Simulation summary

Mg3Ag2F8 in C2/m
functional: r²SCAN
mean net atomic charge of Ag from Bader analysis: 0.80 e
mean net atomic charge of Mg from Bader analysis: 1.79 e
mean net atomic charge of F from Bader analysis: -0.87 e

ZnZrSc2N in P4/mmm
functional: r²SCAN
mean net atomic charge of Sc from Bader analysis: 1.46 e
mean net atomic charge of Zr from Bader analysis: 1.25 e
mean net atomic charge of Zn from Bader analysis: -2.08 e
mean net atomic charge of N from Bader analysis: -2.09 e

Y6S5 in C2/m
functional: r²SCAN
mean net atomic charge of Y from Bader analysis: 1.48 e
mean net atomic charge of S from Bader analysis: -1.78 e

Ga2PdZr2 in P4/mbm
functional: r²SCAN
mean net atomic charge of Zr from Bader analysis: 1.42 e
mean net atomic charge of Pd from Bader analysis: -1.21 e
mean net atomic charge of Ga from Bader analysis: -0.81 e